| Crystal | Space group | Case | Theory | Remark | Result |
|---|---|---|---|---|---|
| F/O/Ru(0001) coadsorption system (4.0 F/nm² added to 1/4 ML of hcp-site O in a 2×2 pattern) | - | removal of one surface atom as RuF(g), 1.01 nm² cell | RPBE//r²SCAN+rVV10 | not checked against measurements; an upper bound | energy of removal at the most favourable site found, using surface ligands where any are needed 6.06 eV |
| two-atom system of uncharged P and Y in free space | - | lowest electronic state found, relative to the separate atoms | scalar-relativistic PBE0 | not checked against measurements | V(r = 1.1 Å) 76.06 eV; V(r = 1.2 Å) 49.12 eV; V(r = 1.3 Å) 31.78 eV; V(r = 1.4 Å) 20.39 eV; V(r = 1.5 Å) 12.68 eV; V(r = 1.6 Å) 7.367 eV |
| an isolated pair of neutral Si and Sc atoms | - | lowest electronic state found, the interaction energy over the bare nuclei's repulsion | scalar-relativistic r²SCAN | not checked against measurements | screening function χ at an internuclear separation of 0.45 Å 0.0966; screening function χ at an internuclear separation of 0.5 Å 0.0798; screening function χ at an internuclear separation of 0.6 Å 0.0572; screening function χ at an internuclear separation of 0.7 Å 0.0435; screening function χ at an internuclear separation of 0.8 Å 0.0336; screening function χ at an internuclear separation of 0.9 Å 0.0249 |
| 4H-silicon carbide | - | iron interstitial, 4H polytype, charge -2, no free-carrier scattering, averaged over directions | PBEsol (partly with r²SCAN force constants) + T-matrix and Boltzmann transport | the same calculation in r2SCAN missed its lab check on dopants that give free carriers; the defect's scattering is probably a little low; rough, as it's largely extrapolated to long waves; from a small supercell, whose images affect the defect strongly | k_L (300 K, defect conc. 1e21 cm⁻³) 72.5 W m-1 K-1 |
| anatase titanium dioxide | - | molybdenum interstitial | DD-RSH-CAM | a lower state may be missing; an unsure finite-size correction; this method missed its lab check on levels | zero-phonon line for electron capture in charge state +6 2.50 eV; lattice relaxation energy for electron capture by the +6 charge state 1.02 eV; ⟨ħω⟩ (e⁻ capture, initial q = +6) 94 meV; lower limit of the Huang-Rhys parameter for electron capture at q = +6 10.9; classical CC-diagram barrier to nonradiative electron trapping by a defect of charge +6 0.53 eV; free-to-bound emission peak (radiative electron capture, initial q = +6) 1.47 eV |
| gas-phase formation of Zr(CH3O)F3 and HF from ZrF4 and CH3OH by protonolysis | - | - | CCSD(T)//ωB97X-D3(BJ) | the same calculation in ωB97M-V missed its lab check on transition metals' reaction enthalpies | heat of reaction ΔH at 298 K 22.3 kJ mol⁻¹ |
| α-quartz silica | P3_221, trigonal | substitutional phosphorus impurity at the silicon site complexed with a substitutional gallium impurity at the silicon site, charge -1, spin 1/2, about C1 symmetry, nucleus: Si with 4 O at 1.61 to 1.62 Å, 3.03 Å from the atom with the most spin | DD-PBE0 on HSE06 geometries | this charge is never the stable one; the isotropic part lacks core polarization | A_iso(²⁹Si) 4.58 MHz; anisotropic part b of the silicon-29 hyperfine interaction (where A∥ = a + 2b) -1.14 MHz |
| β-Si3N4(0001) with 6.0 surface NH2 and 6.0 surface NH species per square nanometre | - | reaction N-Zr(C5H5)(NMe2)2* + NH3 → N-Zr(C5H5)(NH2)(NMe2)* + HNMe2 (co-reactant's ligand exchange; following N-H* + ZrCp(NMe2)3 → N-Zr(C5H5)(NMe2)2* + HNMe2; the grafted Zr is bonded to one NH of the surface), 1.50 nm² cell | transition-state theory on r²SCAN+rVV10 | this method missed its lab check on barriers | log10 k (s⁻¹) for barrier crossing from the adsorbed state, 300 °C 7.9; log10 k (s⁻¹) for barrier crossing from the adsorbed state, 400 °C 8.8 |